{"formula": "WMoO6", "case": "sheet, +4.5% biaxial strain in its plane", "xc": "rVV10", "remark": "doubtful", "VBM depth below vacuum [eV]": 9.1}
{"formula": "SbScSe3", "case": "two-dimensional structure", "xc": "HSEsol", "remark": "doubtful", "VBM depth below vacuum [eV]": 6.7}
{"formula": "CdMoO6Te", "case": "two-dimensional structure", "xc": "DFT-r2SCAN", "VBM depth below vacuum [eV]": 8.3}
{"formula": "GeSSe", "case": "two-dimensional structure, both in-plane lattice constants changed by -1.5%", "xc": "DFT-HSE06", "remark": "doubtful", "VBM depth below vacuum [eV]": 6.3}
{"formula": "S2W", "case": "two-dimensional structure, uniaxial Δa/a0 = +4.5%, with a the shortest lattice vector", "xc": "rSCAN", "VBM depth below vacuum [eV]": 5.9}
{"formula": "In3SbSe6", "case": "sheet", "xc": "r2SCAN+rVV10", "remark": "doubtful", "VBM depth below vacuum [eV]": 5.9}
{"formula": "BiS3Sb", "case": "two-dimensional structure", "xc": "HSE06@PBE", "remark": "doubtful", "VBM depth below vacuum [eV]": 6.4}
{"formula": "HfSTe", "case": "sheet, +0.5% biaxial strain in its plane", "xc": "DFT-PBE", "remark": "doubtful", "VBM depth below vacuum [eV]": 4.8}